Simulation summary

* Li3MnCuP2 in P4/nmm: r2SCAN meta-GGA largest atom-resolved magnetic moment 3.79 μ_B, Js 0.00 T, energy of the lowest non-ferromagnetic order relative to the ferromagnetic state -496 meV per magnetic atom